Computed values

| formula | symmetry | case | functional | remark | result |
|---|---|---|---|---|---|
| monoclinic HgZn$_{3}$CrCl$_{8}$ | C2 | - | r2SCAN+U | - | magnetic moment 0.00 Bohr magnetons per atom |
| monoclinic Sr$_{2}$MgO$_{2}$Cl$_{2}$ | P2$_{1}$/m | - | HSE06 | - | calculated bandgap energy 5.09 eV |
| orthorhombic Mo$_{2}$FeB | Cmcm | double counting: fixed, kelvin: 600 | PBEsol+DMFT at 600 K with a fixed double counting, paramagnetic | - | band gap of the paramagnetic state from DMFT 0.0 eV; DMFT mass renormalization 2.9; DMFT Sommerfeld coefficient per mole of formula units 31.6 mJ/(mol K²); largest long-lived local moment along one axis in paramagnetic DMFT 1.5 μ_B; maximum instantaneous local moment along a single axis (DMFT) 2.22 μ_B |
| monoclinic Na$_{4}$Ni$_{3}$ScO$_{8}$ | C2/m | - | r2SCAN | the magnetic order is undecided | magnetic moment 0.19 Bohr magnetons per atom |
| orthorhombic Na$_{3}$AlAs$_{2}$ | Ibam | - | r2SCAN+rVV10 | - | shear modulus 15 GPa; elastic modulus (E) 39 GPa |
| RaBaFeTeO6 | C2/m | - | r2SCAN+U | - | crystal density 7.28 g cm⁻³ |
| trigonal CaMg$_{2}$P$_{2}$ | P$\bar{3}$m1 | - | r2SCAN | - | crystal density 2.32 g cm⁻³; cohesive energy 3.60 eV per atom |
| rhombohedral Ba$_{2}$AuO$_{2}$Br | R$\bar{3}$m | - | r2SCAN+rVV10 | - | magnetic moment 0.00 Bohr magnetons per atom |
| orthorhombic RbMn$_{4}$AsSe$_{3}$ | Amm2 | - | r2SCAN | - | crystal density 3.97 g cm⁻³; energy relative to competing phases 9 meV/atom; cohesive energy 3.60 eV per atom |
| tetragonal SrBe$_{2}$P$_{2}$ | I4/mmm | - | HSE06 | - | calculated lowest direct bandgap 1.49 eV |
| orthorhombic KFeF$_{4}$ | Cmcm | - | r2SCAN+rVV10 | - | crystal density 3.18 g cm⁻³; energy relative to competing phases -5 meV/atom; cohesive energy 4.42 eV per atom |
| triclinic Na$_{3}$Li$_{4}$Cu$_{2}$Cl$_{11}$ | P$\bar{1}$ | - | r2SCAN | - | volume 21.5 Å^3/atom |